DFT results

ZrNbGa6 (space group P4/mmm), neutral Nb vacancy
functional: r2SCAN with the RPA's correction
energy of a vacancy of Nb with the RPA's correction: 2.20 eV